According to r2SCAN, Al2 Au2 Ca1 Mg2 (space group R-3m) has a shortest Au–Al distance of 2.58 angstrom, a shortest Mg–Au distance of 2.83 angstrom and a shortest Ca–Al distance of 3.29 angstrom.
At the r2SCAN level, Pd2InGa2 (space group P-3m1) shows a shortest Pd–Ga distance of 2.49 angstrom and a shortest Pd–In distance of 2.70 angstrom.
According to r2SCAN, C3 Nb4 Sb3 Ti2 (space group C2/c) has a shortest Ti–C distance of 2.17 angstrom, a shortest Nb–C distance of 2.21 angstrom and a shortest Ti–Sb distance of 2.86 angstrom.
At the r²SCAN+rVV10 level, Bi6 Pd2 Pt1 (space group P-31m) shows a shortest Pd–Bi distance of 2.75 angstrom and a shortest Pt–Bi distance of 2.80 angstrom.